First-principles data

crystal & system & method & remark & Ta 4f BE shift referenced to the tantalum-on-hafnium defect with charge +1 [eV] \\
\hline
baddeleyite-type HfO$_{2}$ & indium on the hafnium site neighboring tantalum on the hafnium site, charge 0, atom: Ta with 7 O at 1.93 to 2.22 Å, part of the defect & PBEsol ΔSCF on r2SCAN geometries & such values missed their lab check, which had only other elements; the frozen core may make Ta's shifts 10 to 20% too large & -0.31 \\